Calculated properties

At the r2SCAN+rVV10 level, a free-standing (10-10) film of 6 cation layers cut from wurtzite (P63mc) GaN (2×1 cell, bare, doped with 1 In for Ga per 33 Å² cell, dopants in the middle layers) (remark: not checked against measurements) shows a mean effective coordination number of In of 4.0, a mean bond length of In of 2.113 Å, a mean Bader charge of In of 1.57 e and a mean change in the bond vectors far from the dopants of 0.01 Å.